Relaxed structures from a DFT study of the reaction SiH3CH3* → CH3* + SiH3* on Si-terminated MnP-type RhSi(011) (axes b < a < c) precovered with 8.8 CH3 per nm²

They can include metastable forms and reference structures, such as a clean host or a free molecule. Learned potentials proposed many of the starting structures, and made any amorphous part.

A slab (C14H42Rh48Si48), relaxed in rev-vdW-DF2 with the first 48 atoms held:
152
Lattice="13.2151 0 0 -5.5688 11.9845 0 0 0 27.5" pbc="T T F"
Si 12.645 1.027 6
Si 5.431 1.414 6
Si 7.949 4.023 6
Si 0.735 4.41 6
Si 3.253 7.019 6
Si 9.255 7.406 6
Si -1.443 10.016 6
Si 4.559 10.403 6
Rh 10.353 0.718 6.726
Rh 1.421 2.201 6.726
Rh 5.657 3.714 6.726
Rh 9.94 5.197 6.726
Rh 0.961 6.71 6.726
Rh 5.244 8.194 6.726
Rh -3.735 9.707 6.726
Rh 0.548 11.19 6.726
Rh 3.475 0.243 6.992
Rh 7.711 1.756 6.992
Rh -1.221 3.239 6.992
Rh 3.015 4.752 6.992
Rh 7.298 6.235 6.992
Rh -1.681 7.748 6.992
Rh 2.602 9.231 6.992
Rh 6.838 10.744 6.992
Si 3.701 2.543 7.718
Si 9.702 2.93 7.718
Si -0.995 5.539 7.718
Si 5.006 5.926 7.718
Si 7.524 8.535 7.718
Si 0.31 8.922 7.718
Si 2.828 11.531 7.718
Si -4.386 11.918 7.718
Si 0.161 2.173 8.795
Si 6.162 2.559 8.795
Si 8.68 5.169 8.795
Si 1.466 5.556 8.795
Si 3.984 8.165 8.795
Si -3.23 8.552 8.795
Si -0.712 11.161 8.795
Si 5.289 11.548 8.795
Rh 6.848 0.35 9.521
Rh 11.084 1.863 9.521
Rh 2.152 3.346 9.521
Rh 6.388 4.859 9.521
Rh -2.544 6.343 9.521
Rh 1.692 7.856 9.521
Rh 5.975 9.339 9.521
Rh -3.004 10.852 9.521
Rh -0.466 4.383 9.748
Rh 8.053 7.383 9.717
Rh -0.964 8.898 9.742
Rh 4.257 1.435 9.77
Rh 8.46 2.963 9.771
Rh 3.738 5.919 9.76
Rh 3.349 10.375 9.757
Rh 7.568 11.89 9.764
Si 9.079 0.705 10.441
Si 1.96 1.068 10.472
Si 4.417 3.742 10.492
Si 10.479 4.1 10.476
Si -0.284 6.704 10.476
Si 5.774 7.062 10.465
Si 8.244 9.686 10.498
Si 1.069 10.047 10.467
Si 11.68 0.724 11.579
Si 0.973 3.38 11.63
Si 9.425 6.344 11.648
Si 2.227 6.791 11.629
Si 4.805 9.374 11.633
Si 5.617 0.36 11.691
Si 6.89 3.77 11.699
Si -2.458 9.802 11.655
Rh 3.295 0.121 12.189
Rh 7.645 1.521 12.195
Rh 7.102 6.105 12.177
Rh -1.334 3.065 12.254
Rh 2.899 4.58 12.323
Rh -1.818 7.553 12.291
Rh 2.511 9.065 12.318
Rh 0.684 1.125 12.427
Rh 0.277 5.6 12.43
Rh 4.507 7.118 12.413
Rh 8.814 8.575 12.448
Rh -0.184 10.067 12.396
Rh 6.745 10.551 12.386
Rh 4.108 11.575 12.418
Rh 4.972 2.503 12.488
Rh 9.132 4.086 12.506
Si 9.848 1.903 12.881
Si 2.741 2.214 13.338
Si 5.148 4.929 13.307
Si -1.978 5.237 13.31
Si 0.445 7.916 13.292
Si 6.586 8.199 13.306
Si -4.154 10.938 13.297
Si 1.81 11.228 13.281
C -0.735 2.415 14.246
C -2.675 8.089 14.214
H -0.1 1.494 14.312
C 2.064 5.067 14.267
H 9.416 8.093 14.334
C 3.339 8.555 14.254
H 0.945 5.074 14.36
H 3.771 7.528 14.364
C 6.036 11.03 14.383
C 5.692 2.034 14.482
H -2.298 9.067 14.524
H 4.122 9.262 14.532
H 4.933 10.993 14.502
H 6.783 2.071 14.588
C 8.525 4.392 14.57
H 2.419 6.051 14.579
H 11.915 0.055 14.65
H 5.348 1.012 14.676
H -0.157 3.22 14.708
H 7.533 3.948 14.659
H 8.486 5.452 14.847
H 11.607 2.18 14.876
H -2.372 7.339 14.942
H 2.38 4.325 15
H 2.54 8.594 14.995
H 6.452 10.329 15.11
C 2.607 2.086 15.238
H 5.246 2.719 15.201
H 9.217 3.855 15.227
C 5.133 5.081 15.213
C -1.874 5.177 15.226
C 0.402 7.949 15.205
C 6.655 8.016 15.208
C -3.994 10.877 15.2
C 1.803 11.384 15.185
H 6.975 6.986 15.412
H 7.72 0.395 15.491
H 2.982 1.086 15.496
H 4.823 6.1 15.475
H -0.609 7.709 15.549
H -2.94 10.987 15.494
H 1.578 2.175 15.612
H -1.915 4.135 15.561
H -0.917 5.601 15.558
H 0.639 8.958 15.574
H -4.367 9.937 15.626
H 2.499 10.64 15.599
H 0.811 11.213 15.628
H -4.56 11.707 15.649
H 4.41 4.394 15.669
H 6.114 4.9 15.672
H 10.529 5.702 15.742
H 1.092 7.234 15.675
H 5.694 8.184 15.716
H 7.399 8.69 15.653
H 3.234 2.807 15.776
